DFT (r2SCAN) run on LaNi2ZnSi (I4mm) finished: E_form = -0.53 eV per atom